First-principles data

Task: estimate the PBEsol result for ZnZrNi2 (P4/mmm) (on the lattice of MgZrNi2).
Answer: (ρλ)_ab 9.274 10⁻¹⁶ Ω m² and (ρλ)_c 10.33 10⁻¹⁶ Ω m²

Task: estimate the PBEsol result for Si$_{2}$CGe (P-4m2).
Answer: (ρλ)_ab 18.94 10⁻¹⁶ Ω m² and (ρλ)_c 47.41 10⁻¹⁶ Ω m²

Task: estimate the GAM result for HfVAl$_{2}$ (P4/mmm).
Answer: (ρλ)_ab 10.96 10⁻¹⁶ Ω m² and (ρλ)_c 10.89 10⁻¹⁶ Ω m²

Task: estimate the r2SCAN result for PdIn (P6$_{3}$/mmc).
Answer: (ρλ)_ab 9.025 10⁻¹⁶ Ω m² and (ρλ)_c 19.41 10⁻¹⁶ Ω m²

Q: What does TPSS give for Pd (Fm-3m) ((111) biaxial strain, ε = -1.5%)?
A: The (ρλ)_ab is 3.885 10⁻¹⁶ Ω m², the (ρλ)_c is 5.004 10⁻¹⁶ Ω m², the strain energy E$_{s}$ is 6.578 meV/atom and the average in-plane stress (tensile positive) is -5.046 GPa.

Task: estimate the AM05 result for NbRuSi (I4mm).
Answer: (ρλ)_ab 10.12 10⁻¹⁶ Ω m² and (ρλ)_c 12.85 10⁻¹⁶ Ω m²

Q: What does PBEsol give for SrMgRh$_{2}$Ge$_{2}$ (P-3m1)?
A: The (ρλ)_ab is 10.96 10⁻¹⁶ Ω m², the (ρλ)_c is 29.37 10⁻¹⁶ Ω m², the Hill-averaged Poisson ratio is 0.259, the speed of sound (longitudinal, polycrystalline) is 4.637 km s⁻¹, the isotropic aggregate V$_{S}$ is 2.646 km s⁻¹ and the Debye temperature from elastic wave velocities is 328.1 K.

Q: What does PBEsol give for HfZrCu (P4/nmm)?
A: The (ρλ)_ab is 13.88 10⁻¹⁶ Ω m², the Hill-averaged Poisson ratio is 0.312, the speed of sound (longitudinal, polycrystalline) is 4.418 km s⁻¹, the isotropic aggregate V$_{S}$ is 2.309 km s⁻¹ and the Debye temperature from elastic wave velocities is 291.4 K.

Task: estimate the r2SCAN result for MgSc$_{2}$C (R-3m).
Answer: (ρλ)_ab 13.27 10⁻¹⁶ Ω m² and (ρλ)_c 222.4 10⁻¹⁶ Ω m²

Q: What does r2SCAN give for YCuZnAl (R3m)?
A: The (ρλ)_ab is 11.93 10⁻¹⁶ Ω m² and the (ρλ)_c is 16.95 10⁻¹⁶ Ω m².

Q: What does r2SCAN give for SrAu2P (I-4m2)?
A: The (ρλ)_ab is 24.19 10⁻¹⁶ Ω m² and the (ρλ)_c is 15.62 10⁻¹⁶ Ω m².

Task: estimate the r2SCAN result for HfInTe$_{2}$ (R-3m).
Answer: (ρλ)_ab 16.31 10⁻¹⁶ Ω m² and (ρλ)_c 90.31 10⁻¹⁶ Ω m²